Task: estimate the HSE06 (partly with r2SCAN force constants) + T-matrix and Boltzmann transport result for Mg at a substitutional site in cubic C (carbon) (Fd-3m, no. 227) (defect conc. 1E20/cm³, zero charge, 2 unpaired e⁻) (remark: the same calculation in r2SCAN missed its lab check; leaves out scattering by the defect's spin or reorientation; rough, as its spin state depends on the k-points; rough, as a distortion around the defect is nearly unstable).
Answer: average defect scattering rate of 4 THz phonons from the force-constant difference alone 940 ns⁻¹, average defect scattering rate of 6 THz phonons from the force-constant difference alone 48 ns⁻¹, average defect scattering rate of 8 THz phonons from the force-constant difference alone 64 ns⁻¹, average defect scattering rate of 12 THz phonons from the force-constant difference alone 390 ns⁻¹, average defect scattering rate of 16 THz phonons from the force-constant difference alone 250 ns⁻¹ and average defect scattering rate of 24 THz phonons from the force-constant difference alone 170 ns⁻¹